{"formula": "TiN(001)/a-HfO2/TiN(001) (+5.2 O/nm²)", "case": "model's only Ti atom bonded to four N and two O in the electrode in a stack", "xc": "PBEsol on r2SCAN geometries", "remark": "atoms' shifts narrowly missed their lab check; one small model of the interface; the stack has a lower, rebuilt form", "initial-state Ti 2p binding energy minus its mean value inside the electrode [eV]": 0.97}